DFT results

compound	case	functional	remark	result
amorphous In-Ga oxide (In:Ga = 1:2)	Ga atom (bonded to 5 O; 2.41 Å from the defect) at interstitial H (charge +1; as a hydroxyl; nearest metals Ga at 2.4 Å, Ga at 2.5 Å, In at 2.6 Å, In at 2.9 Å and In at 3.1 Å)	r²SCAN	such values missed their lab check; a learned potential made the glass	⁷¹Ga C_Q 9.7 MHz; EFG tensor asymmetry 0.59
otherwise H-covered Si(001)-2×1, with its top layer of Ge	band of the antisymmetric B-H stretch of BH2 bonded to two Ge (one mode per cell) at the reacting site after the step B2H6(g) → BH3* + BH3(g) (at the two atoms of one dimer (bare Ge and bare Ge)), 2.4 nm² supercell	GGA-PBEsol	not checked against measurements; the product may have lower forms; rough, from few k-points	infrared intensity per cell, sum of the two in-plane polarizations 32 km/mol
t-ZrO2	magnesium interstitial	HSE	-	nearest-neighbour Mg–O distance, charge state +2 1.98 Å; nearest-neighbour Mg–O distance, charge state +1 1.97 Å
aluminum at the coincidence interface of iridium (111) with silicon-terminated 3C-SiC(111)	one impurity atom per 0.77 nm², near-coincidence match of 4:3 surface cells, in-plane rotation 30°, misfit accommodated by straining SiC 1.9% and 1.9%	GGA-PBEsol	the same calculation in r2SCAN missed its lab check; an idealized interface, with no sites tried inside the SiC; the conductor would break within itself first; includes a transfer of charge that parted faces wouldn't have	change in ideal work of separation per segregant atom, Rice-Wang thermodynamic model, segregant on the SiC fracture surface (negative if embrittling) 0.23 eV